According to ωB97X-D3(BJ), gaseous SiMe2(vinyl) (name: dimethyl(vinyl)silicon) has a shortest Si-C distance (center to ligand) of 1.853 Å, a longest Si-C distance (center to ligand) of 1.877 Å, a smallest C-Si-C angle of 111 degrees and a largest C-Si-C angle of 112 degrees. According to ωB97X-D3(BJ), gaseous SiMe2(OiPr) (name: isopropoxodimethylsilicon) has a shortest Si-C distance (center to ligand) of 1.871 Å, a longest Si-C distance (center to ligand) of 1.882 Å, a Si-O distance of 1.656 Å, a C-Si-C angle of 111 degrees, a smallest C-Si-O angle of 106 degrees and a largest C-Si-O angle of 111 degrees. According to r2SCAN meta-GGA, SiC [P63mc] (4H structure, (10-10)[-12-10] shear strain applied, other strain components free to relax) has a shortest Si-C distance (among the unstrained crystal's neighbours, at the highest stress) of 1.82 Å and a longest Si-C distance (among the unstrained crystal's neighbours, at the highest stress) of 1.99 Å. According to PBE0-D3(BJ), gaseous Si(CH3)3(N(C(CH3)(NCH3))(CH3)) has a shortest Si-C distance of 1.870 Å and a longest Si-C distance of 1.88 Å. According to ωB97X-D3(BJ), gaseous SiMe3(CH2tBu)⁺ (doublet, cation of: trimethyl(neopentyl)silane) has a shortest Si-C distance (center to ligand) of 1.842 Å, a longest Si-C distance (center to ligand) of 2.188 Å, a smallest C-Si-C angle of 97 degrees and a largest C-Si-C angle of 116 degrees. At the ωB97X-D3(BJ) level, gaseous SiMe3(OEt)⁺ (doublet, cation of: ethoxytrimethylsilane) shows a shortest Si-C distance (center to ligand) of 1.839 Å, a longest Si-C distance (center to ligand) of 2.167 Å, a Si-O distance of 1.602 Å, a smallest C-Si-C angle of 101 degrees, a largest C-Si-C angle of 121 degrees and a smallest C-Si-O angle of 96 degrees. At the PBE0-D3(BJ) level, gaseous SiMe3(iBu) shows a shortest Si-C distance (centre to ligand) of 1.877 Å, a longest Si-C distance (centre to ligand) of 1.888 Å, an intrinsic atomic orbital charge on the central Si of 1.17 e and a Bader charge on the central Si of 2.84 e. According to ωB97X-D3(BJ), gaseous SiCpH⁺ (doublet, cation of: (cyclopentadienyl)hydridosilicon) has a shortest Si-C distance (center to ligand) of 2.068 Å, a longest Si-C distance (center to ligand) of 2.259 Å, a Si-H distance (center to ligand) of 1.524 Å and a Cp-Si-H angle of 132 degrees. At the PBE0-D3(BJ) level, gaseous SiMe3(iPr) shows a shortest Si-C distance (centre to ligand) of 1.877 Å, a longest Si-C distance (centre to ligand) of 1.893 Å, an intrinsic atomic orbital charge on the central Si of 1.17 e and a Bader charge on the central Si of 2.83 e. According to ωB97X-D3(BJ), gaseous SiMe3(iBu)⁺ (doublet, cation of: isobutyltrimethylsilane) has a shortest Si-C distance (center to ligand) of 1.843 Å, a longest Si-C distance (center to ligand) of 2.197 Å, a smallest C-Si-C angle of 99 degrees and a largest C-Si-C angle of 118 degrees. According to PBE0-D3(BJ), gaseous SiCpF3 has a shortest Si-C distance (centre to ligand) of 1.853 Å, a longest Si-C distance (centre to ligand) of 3.522 Å, a Si-F distance (centre to ligand) of 1.573 Å, an intrinsic atomic orbital charge on the central Si of 1.95 e and a Bader charge on the central Si of 3.21 e. At the ωB97X-D3(BJ) level, gaseous SiCpCl2⁺ (singlet, cation of: dichloro(cyclopentadienyl)silicon) shows a shortest Si-C distance (center to ligand) of 1.916 Å, a longest Si-C distance (center to ligand) of 3.070 Å, a Si-Cl distance (center to ligand) of 1.979 Å, a Cl-Si-Cl angle of 114 degrees, a smallest Cl-Si-Cp angle of 100 degrees and a largest Cl-Si-Cp angle of 145 degrees.